DFT results

bare Si(001)-(2×1) surface, biaxial strain +3.0%, reaction GeH4(g) → GeH3* + H* (dissociative adsorption) at the two atoms of one dimer (bare Si and bare Si), 2.51 nm² slab cell / r2SCAN+rVV10 / R(Ge-Si) in the transition-state geometry, new bond: 3.01 Å / R(H-Si) in the transition-state geometry, new bond: 1.60 Å / d(Ge–H) at the TS (bond cleaved): 1.79 Å / νi(TS), lower bound: 197 cm^-1